Calculated properties

Crystal, Space group, Case, Theory, Remark, Result
hcp metallic silver, -, -, LDA, "doubtful: the k-mesh, or the interpolation on it, may be too coarse", density of states within about 0.4 eV of the Fermi energy 0.288 states/eV per atom
C15 MgZn2, Fd-3m, "Sc substituting for Mg, 1 in 8", revPBE, -, density of states within about 0.4 eV of the Fermi energy 0.343 states/eV per atom
ZrTaSi2, R-3m, -, PBEsol, -, density of states within about 0.4 eV of the Fermi energy 0.507 states/eV per atom
YAuSn, P6_3mc, -, WC, -, density of states within about 0.4 eV of the Fermi energy 0.229 states/eV per atom
HfNbCN, R3m, -, rev-vdW-DF2, -, density of states within about 0.4 eV of the Fermi energy 0.311 states/eV per atom
WGeSi, Cm, -, LDA, -, density of states within about 0.4 eV of the Fermi energy 0.199 states/eV per atom
cubic Laves phase LaRu2, -, -, r2SCAN, -, density of states within about 0.4 eV of the Fermi energy 1.305 states/eV per atom
VTaC2, R-3m, -, rSCAN, -, density of states within about 0.4 eV of the Fermi energy 0.399 states/eV per atom
Heusler FeCo2Ge, -, "neutral vacancy on the Fe sublattice, 32 atoms per supercell", PBEsol, doubtful, density of states within about 0.4 eV of the Fermi energy 0.624 states/eV per atom; spin polarization P close to the Fermi level -27.43 %; total spin magnetic moment of the cell 38.69 μ_B
TiWCu4, F-43m, "Ta substituting for W, 25% Ta", PBEsol, -, density of states within about 0.4 eV of the Fermi energy 1.126 states/eV per atom; spin polarization P close to the Fermi level -7.30 %; total spin magnetic moment of the cell 7.203 μ_B; max. atomic spin moment m_s 0.596 μ_B
TaW3Se8, Pmm2, -, PBE+D3(BJ), doubtful, density of states within about 0.4 eV of the Fermi energy 0.260 states/eV per atom
BAlSb2, R3m, "neutral vacancy on the Al sublattice, 28 atoms per supercell", PBE, -, density of states within about 0.4 eV of the Fermi energy 0.203 states/eV per atom
NbMoSe3Te, P3m1, "neutral vacancy on the Mo sublattice, 24 atoms per supercell", r2SCAN+D3(BJ), -, density of states within about 0.4 eV of the Fermi energy 0.761 states/eV per atom
WMoAl10, P312, -, PBE, -, density of states within about 0.4 eV of the Fermi energy 0.194 states/eV per atom; Hill shear modulus 97.72 GPa; VRH Young's modulus 231.5 GPa; elastic stiffness coefficient c11 236.6 GPa; elastic stiffness coefficient c12 61.30 GPa; elastic stiffness coefficient c13 58.05 GPa
TiTaC2, R-3m, "S substituting for C, 12.5% S", r2SCAN, -, density of states within about 0.4 eV of the Fermi energy 0.277 states/eV per atom
C15 ScFe2, -, "Sc-site Ta, 1 out of 8", rev-vdW-DF2, -, density of states within about 0.4 eV of the Fermi energy 0.890 states/eV per atom; spin polarization P close to the Fermi level -0.54 %; total spin magnetic moment of the cell 21.15 μ_B; max. atomic spin moment m_s 1.607 μ_B
W4Ta3Mo, Pm, -, PBE, -, density of states within about 0.4 eV of the Fermi energy 0.804 states/eV per atom; ΔE_mix vs. Ama2 WMo and Ama2 WTa 4.878 meV/atom
TaNb2WC2, P3m1, "neutral vacancy on the Ta sublattice, 24 atoms per supercell", PBE, -, density of states within about 0.4 eV of the Fermi energy 0.444 states/eV per atom
TiCrFe2S4, P2/m, -, LDA, -, density of states within about 0.4 eV of the Fermi energy 0.939 states/eV per atom; max. atomic spin moment m_s 2.688 μ_B
CaPd3O4, Pm-3n, "F substituting for O, 1 in 16", MS2, -, density of states within about 0.4 eV of the Fermi energy 0.173 states/eV per atom
Ga2NP, P3m1, "Te substituting for P, 1 in 9", r2SCAN+SOC, doubtful, density of states within about 0.4 eV of the Fermi energy 0.067 states/eV per atom
RuWO5, Pmma, "Ta substituting for W, 1 in 4", r2SCAN, -, density of states within about 0.4 eV of the Fermi energy 0.180 states/eV per atom
FeCoNi2B4, Pm, -, PBE, "doubtful: the average over energy may be far from the value at the Fermi level itself, and can even change the other way", density of states within about 0.4 eV of the Fermi energy 0.392 states/eV per atom
W3MoGeSi7, Amm2, -, SCAN, -, density of states within about 0.4 eV of the Fermi energy 0.112 states/eV per atom